Crystal & System & Theory & Remark & Defect concentration for a 10% reduction in lattice thermal conductivity at 300 K [cm^-3] & Defect concentration for a 50% reduction in lattice thermal conductivity at 300 K [cm^-3] \\
\hline
4H-SiC & Ge incorporated on the C sublattice, 4H polytype, hexagonal C site, neutral charge state, orientationally averaged & r2SCAN + T-matrix and Boltzmann transport & this method missed its lab check & 2.6e+18 & 6.1e+19 \\